Computed values

Formula  System  Theory  Remark  Result
Sb-substituted 2H-WSe2 (P63/mmc, 2.08% of Se replaced, N_Sb = 6.7×10²⁰ cm⁻³)  bulk layered compound, periodic impurities in the neutral charge state, lattice vectors from r2SCAN+rVV10 before doping, SOC off  HSE06 on r2SCAN+rVV10 geometries  this method missed its lab check  optical mass m_opt of the pristine host in the rigid-band approximation (RBA) at equivalent hole doping 0.778 m_e; unscreened Drude plasma frequency of the pure host with equivalent rigid-band hole doping 1.09 eV
BAs (F-43m) with Se on 1.56% of the As sites (5.7×10²⁰ cm⁻³)  periodic array of neutral dopants, at the undoped r2SCAN lattice, no spin-orbit coupling  TASK on r2SCAN geometries  the same calculation in HSE06 missed its lab check  rigid-band conductivity effective mass of the pure host at the same free-electron density 0.312 m_e; bare plasma energy for the same number of electrons in the rigid bands of the undoped host 1.59 eV
Ge-substituted BP (F-43m, P-site dopant fraction 6.25%, dopant concentration 2.7×10²¹ cm⁻³)  periodic dopants in charge state q = 0, undoped lattice parameters from r2SCAN, w/o SOC  r2SCAN  the same calculation in HSE06 missed its lab check  optical mass m_opt of the pristine host in the rigid-band approximation (RBA) at equivalent hole doping 0.446 m_e; unscreened Drude plasma frequency of the pure host with equivalent rigid-band hole doping 2.88 eV
cubic SrTiO3 (Pm-3m) with Y on 3.7% of the Sr sites (6.2×10²⁰ cm⁻³)  periodic array of neutral dopants, at the undoped r2SCAN lattice, no spin-orbit coupling  TASK on r2SCAN geometries  the same calculation in HSE06 missed its lab check; forms that distort the whole host were lower  rigid-band conductivity effective mass of the pure host at the same free-electron density 0.748 m_e; bare plasma energy for the same number of electrons in the rigid bands of the undoped host 1.07 eV
Si3Ge (P-4m2) with As on 1.04% of the Si sites (3.8×10²⁰ cm⁻³)  ordered alloy, periodic array of neutral dopants, site beside 2 Si and 2 Ge, at the undoped r2SCAN lattice, site symmetry mm2, no spin-orbit coupling  LAK on r2SCAN geometries  the same calculation in HSE06 missed its lab check; another form is close in energy, and other methods may prefer it; the sampled k-points may miss some valleys  electron optical effective mass (undoped host, same electron concentration, jellium background) 0.440 m_e; intraband plasma frequency of the pure host at equal electron doping with a homogeneous neutralizing background 1.09 eV
Mg-substituted AlP (F-43m, Al-site dopant fraction 6.25%, dopant concentration 1.5×10²¹ cm⁻³)  periodic dopants in charge state q = 0, undoped lattice parameters from r2SCAN, w/o SOC  TASK on r2SCAN geometries  the same calculation in HSE06 missed its lab check  optical mass m_opt of the pristine host in the rigid-band approximation (RBA) at equivalent hole doping 0.653 m_e; unscreened Drude plasma frequency of the pure host with equivalent rigid-band hole doping 1.79 eV
Se-substituted AlAs (F-43m, 3.12% Se occupancy on the As site, 6.8×10²⁰ cm⁻³)  periodic dopants in charge state q = 0, undoped lattice parameters from r2SCAN, w/o SOC  r2SCAN  the same calculation in HSE06 missed its lab check  rigid-band conductivity effective mass of the pure host at the same free-electron density 0.409 m_e; bare plasma energy for the same number of electrons in the rigid bands of the undoped host 1.52 eV
GaP (F-43m) with Mg on 3.12% of the Ga sites (7.7×10²⁰ cm⁻³)  periodic array of neutral dopants, at the undoped r2SCAN lattice, no spin-orbit coupling  r2SCAN  the same calculation in HSE06 missed its lab check  optical mass m_opt of the pristine host in the rigid-band approximation (RBA) at equivalent hole doping 0.456 m_e; unscreened Drude plasma frequency of the pure host with equivalent rigid-band hole doping 1.53 eV